tetragonal AlAsS2Se2 in P-4 by r2SCAN+D3(BJ) (remark: doubtful: it includes the strain energy of another functional's geometry) => E_f -0.5 eV/atom
trigonal GeSe4Sn in P-3m1, 1 + 1 superlattice by PBE+D3 => electronic density of states near the Fermi level (within about 0.4 eV) 0.238 states/eV per atom
GeSe, 2D slab, two layers, parallel, Ge over Ge by DFT (LDA) (remark: doubtful) => E_vac − E_CBM 4.8 eV
SSeSn, 2D slab, two layers, parallel, Se over S by PBEsol+D3 (remark: doubtful) => E_vac − E_CBM 5.7 eV
BeSiCS, sheet, two layers, parallel, S over S by PBE+D3(BJ) (remark: doubtful) => E_vac − EF 4.9 eV
trigonal europium strontium gold arsenide (EuSrAu2As2) in P-3m1 by DFT-PBEsol => volume 23 Å^3/atom
L10 CuNi, 1 + 1 superlattice by DFT-PBE => direction-averaged ωp 5.637 eV, intraband plasma frequency ωp (E ∥ ab) 5.908 eV, Drude plasma frequency for light polarized along c 5.051 eV, ρ0λ averaged over transport directions 6.881 10⁻¹⁶ Ω m², basal-plane ρλ 6.055 10⁻¹⁶ Ω m², out-of-plane (c-axis) ρλ product 9.461 10⁻¹⁶ Ω m²
BiSbSeTe2, 2D slab, two layers, turned 180°, Te over Sb by optB86b-vdW (remark: doubtful) => E_vac − E_CBM 4.6 eV
molybdenum selenide (MoSe2), 2D slab by DFT (LDA) => E_vac − E_CBM 4.0 eV
monoclinic Ge2SSe2Sn2Te in Pm, 1 + 1 superlattice by DFT (LDA) => calculated band-gap energy 0.8 eV
LiCdB2 in P-3m1, 4 + 4 superlattice by PET-OMat-S (machine-learned potential) => E_f 0.2 eV/atom
SeTeTi, 2D slab, two layers, parallel, Se over Te by DFT (LDA) => electronic density of states near the Fermi level (within about 0.2 eV) 0.443 states/eV per atom, binding energy per unit area between the two layers 0.136 J/m^2
monoclinic CGeSi6Sn4 in Pc, 2 + 2 superlattice by WC => electronic density of states near the Fermi level (within about 0.4 eV) 0.257 states/eV per atom
tetragonal Ti-Co-Cu compound Ti2CoCu in P4/nmm by EAM (force field) => G_VRH 34.97 GPa, E_Hill 95.42 GPa, elastic stiffness coefficient c11 126.5 GPa, elastic stiffness coefficient c12 112.8 GPa, elastic stiffness coefficient c13 110.8 GPa, elastic stiffness coefficient c33 134.2 GPa
rhombohedral BrClK2 in R-3m by PBEsol+D3(BJ) => harmonic average of the effective mass of holes over crystal directions 1.465 m_e
IrPtCo2Si4 in Pm, 2 + 2 superlattice by DFT-PBEsol (remark: doubtful: it includes the strain energy of another functional's geometry) => E_f -0.7 eV/atom
GeSb2Se4, 2D slab, two layers, parallel, Se over Sb by rev-vdW-DF2 (remark: doubtful) => E_vac − EF 4.7 eV
Hf4CN in I-4m2 by AM05 => electronic density of states near the Fermi level (within about 0.4 eV) 0.445 states/eV per atom
monoclinic NbPS2SbTa in Cm, 1 + 1 superlattice by PET-OMAD-S (machine-learned potential) => E_f -0.7 eV/atom
triclinic Al2Ga2S3Se3 in P1, 1 + 1 superlattice by DFT (LDA) => calculated band-gap energy 1.4 eV
monoclinic AlAs2BGa2N2 in Pm, 1 + 1 superlattice by DFT-PBEsol => E_f -0.2 eV/atom
Zr2MoWGe4Si4 in Pmc21, 2 + 2 superlattice by DFT-r2SCAN => volume 16 Å^3/atom
YPtZn in I4mm by DFT-PBE => electronic density of states near the Fermi level (within about 0.4 eV) 0.401 states/eV per atom
InSbSe2Te, sheet, two layers, parallel, Te over a deeper Se by DFT-HSE06 (remark: doubtful) => E_vac − E_CBM 5.6 eV
Ni7Sn2Si2 in P3m1, 4 + 4 superlattice by optB88-vdW => electronic density of states near the Fermi level (within about 0.4 eV) 0.563 states/eV per atom
trigonal hafnium tungsten carbide (HfWC) in P3m1 by PET-MAD-S 1.6 (machine-learned potential) => E_f -0.5 eV/atom
cadmium iodide (CdI2), 2D slab, two layers, parallel, I over I by PET-OMAD-S+D3(BJ) (machine-learned potential) => binding energy per unit area between the two layers 0.235 J/m^2
HfS2, sheet, two layers, turned 180°, S over S by HSE06@PBE => calculated lowest direct band-gap energy E_dir 2.911 eV
BrHf2IN2, 2D slab, two layers, turned 180°, I over N by PBE+D3(BJ) (remark: doubtful) => valence band maximum below the vacuum level 5.3 eV
MoSeTe, sheet, two layers, parallel, Te over Se by PBE+SOC (remark: doubtful) => valence band maximum below the vacuum level 5.4 eV
HfTiMo2CN3 in P3m1, 2 + 2 superlattice by DFT-PBE => volume 11 Å^3/atom
hexagonal titanium vanadium molybdenum nitride (TiVMo2N4) in P-6m2, 1 + 1 superlattice by DFT-PBEsol => E_f -1.1 eV/atom